Crystal & System & Theory & Remark & Result \\
\hline
electron-impact ion-pair formation from gas-phase Os(OH) giving Os⁺ + OH⁻ & - & r2SCAN-D4//ωB97X-D3(BJ) & not checked against measurements; includes a large, rough spin-orbit shift & thermochemical threshold energy at 0 K 10.62 eV \\
dangling bond of O3≡Ge• type near the Ge(001)/GeO$_2$ interface & 3.7 Å into the amorphous GeO2 from interface 2, total charge +1, reaction: Ge-H + H on an anion → bare Ge + H2 & HSE06 + transition-state theory with a kT/h prefactor & one path at one site in one model; not checked against measurements & log10 of the zero-point-corrected forward rate per second (at 125 °C) -4.2; log10 of the zero-point-corrected forward rate per second (at 400 °C) 3.0 \\